First-principles data

- pristine (100) surface of TiN, reaction RuCpEt(CO)2 → Ru(C5H5)(CO)2* + Et* (RuCpEt(CO)2 = dicarbonyl(cyclopentadienyl)(ethyl)ruthenium), surface cell area 1.16 nm²: optB88-vdW//r2SCAN+rVV10 (remark: r2SCAN+rVV10 missed its lab check on barriers; a structure isn't fully relaxed) activation barrier from the adsorbed state 1.23 eV, TS energy relative to separated reactants -0.29 eV
- bare a-HfO2, reaction Ru(EtCp)2 → Ru(EtCp)* + EtCp* (Ru(EtCp)2 = bis(ethylcyclopentadienyl)ruthenium), surface cell area 1.19 nm²: rev-vdW-DF2//r2SCAN+rVV10 (remark: r2SCAN+rVV10 missed its lab check on barriers; a lower path may exist; crowded by its periodic images; one patch of a glass that a learned potential made) activation barrier from the adsorbed state 2.44 eV
- β-Si3N4(0001) with 6.0 Cl and 6.0 NH per nm², reaction Cl* + HfCp(NMe2)3 → NMe2* + Hf(C5H5)Cl(NMe2)2 (HfCp(NMe2)3 = (cyclopentadienyl)tris(dimethylamido)hafnium), 1.50 nm² cell: HSE06-D3(BJ)//r2SCAN+rVV10 (remark: r2SCAN+rVV10 missed its lab check on barriers) activation barrier from the adsorbed state 2.73 eV, TS energy relative to separated reactants 2.03 eV
- OH-terminated amorphous SiO2 (4.1 OH nm⁻²), reaction O-[C3H9Si]* + Mn(iPr-amd)2 → O-Mn(iPr-amd)* + [C3H9Si]iPr-amd (Mn(iPr-amd)2 = bis(N,N'-diisopropylacetamidinato)manganese) at a full inhibitor layer of (dimethylamino)trimethylsilane (bound by SiMe3(NMe2) + H* → SiC3H9* + C2H7N; 2.8 per nm²), less one molecule per cell,, surface cell area 1.45 nm²: HSE06-D3(BJ)//r2SCAN+rVV10 (remark: not checked against measurements; a higher saddle may lie on the way; an unconfirmed saddle; crowded by its periodic images; one patch of a glass that a learned potential made; the slab has a lower form) activation barrier from the adsorbed state 3.16 eV
- Si(100)-(2×1), with one H on each dimer atom, carrying the product of Mo(PhEt)2 → Mo(PhEt)* + PhEt (with further changes of bonds), reaction MoH2(PhEt)* + H2 → MoH3(PhEt·H)*, 1.18 nm² cell: HSE06-D3(BJ)//r2SCAN+rVV10 (remark: not checked against measurements; a lower path may exist; the precursor's own reaction is doubtful) activation barrier from the adsorbed state 1.52 eV, TS energy relative to separated reactants 1.41 eV